Simulation summary

Q: What does r2SCAN+SOC give for holes in Cu3SbSe4 (space group I-42m) (remark: The undoped crystal's own electrons and holes change the coefficient by 10 μV/K or more up to 10²¹ per cm³ at 300 K, up to 10²¹ at 600 K and up to 10²¹ at 900 K, and the second set's often at heavier doping and lower temperature too. Those values hang on the overlap, and on giving electrons and holes the same relaxation time. r2SCAN can close a real gap. HSE06 gives these bands no gap)?
A: The Seebeck coefficient at 900 K and a carrier concentration of 1e+18 cm⁻³ is 44 μV K⁻¹, the Seebeck coefficient at 900 K and a carrier concentration of 1e+19 cm⁻³ is 44 μV K⁻¹, the Seebeck coefficient at 900 K and a carrier concentration of 1e+20 cm⁻³ is 46 μV K⁻¹ and the Seebeck coefficient at 900 K and a carrier concentration of 1e+21 cm⁻³ is 57 μV K⁻¹.